PBE0-D3(BJ)//ωB97X-D3(BJ) predicts that the gas-phase ion-pair formation e⁻ + SnH(NMe2)2 → Sn(NMe2)2⁺ + H⁻ + e⁻ (remark: not checked against measurements) has an E$_{th}$ (thermochemical, 0 K) of 7.57 eV.

ωB97M-V//ωB97X-D3(BJ) gives the neutral Cl loss channel in DEA to gaseous NClBr leaving NBr⁻ as a loosely bound complex (remark: not checked against measurements) an E$_{th}$ (thermochemical, 0 K) of 0.84 eV.

r2SCAN-D4//ωB97X-D3(BJ) gives the gas-phase ion-pair formation e⁻ + NH2Br → NHBr⁺ + H⁻ + e⁻ (remark: not checked against measurements; a ground state's spin is unsure) an E$_{th}$ (thermochemical, 0 K) of 13.13 eV.

r2SCAN-D4//ωB97X-D3(BJ) gives the gas-phase dissociative ionization e⁻ + SnEt2 → SnEt + C2H5⁺ + 2 e⁻ (remark: not checked against measurements) an E$_{th}$ (thermochemical, 0 K) of 10.22 eV.

r2SCAN-D4//ωB97X-D3(BJ) gives the gas-phase dissociative electron attachment e⁻ + Si(vinyl)Cl2 → SiCl2⁻ + C2H3 (remark: not checked against measurements) an E$_{th}$ (thermochemical, 0 K) of 1.13 eV.

r2SCAN-D4//ωB97X-D3(BJ) gives the gas-phase dissociative electron attachment e⁻ + MoCl(OMe) → Mo(OMe) + Cl⁻ (remark: not checked against measurements) an E$_{th}$ (thermochemical, 0 K) of 0.74 eV.

B2GP-PLYP-D3(BJ)//ωB97X-D3(BJ) predicts that the gas-phase dissociative electron attachment e⁻ + AlMe2(nPr) → AlMe(nPr) + CH3⁻ (remark: not checked against measurements) has an E$_{th}$ (thermochemical, 0 K) of 3.51 eV.

ωB97M-V//ωB97X-D3(BJ) gives the gas-phase ion-pair formation e⁻ + GaH(OEt) → GaH⁻ + OEt⁺ (rearranged) + e⁻ (remark: not checked against measurements) an E$_{th}$ (thermochemical, 0 K) of 8.42 eV.

PBE0-D3(BJ)//ωB97X-D3(BJ) predicts that O⁺ fragment ion production via e⁻ + CoOBr$_2$ → CoBr$_2$ + O⁺ + 2e⁻ in the gas phase (remark: not checked against measurements) has an E$_{th}$ (thermochemical, 0 K) of 15.59 eV.

PBE0-D3(BJ)//ωB97X-D3(BJ) predicts that the gas-phase dissociative ionization e⁻ + GaF3(NHMe2) → GaF2(NHMe2)⁺ + F + 2 e⁻ (remark: not checked against measurements) has an E$_{th}$ (thermochemical, 0 K) of 12.33 eV.

CCSD(T)//ωB97X-D3(BJ) gives the gas-phase dissociative electron attachment e⁻ + TeEtCl → TeCl + C2H5⁻ (remark: not checked against measurements) an E$_{th}$ (thermochemical, 0 K) of 2.41 eV.

r2SCAN-D4//ωB97X-D3(BJ) predicts that dissociative electron attachment to gas-phase InH$_2$F yielding H⁻ and InHF (remark: not checked against measurements) has an E$_{th}$ (thermochemical, 0 K) of 2.11 eV.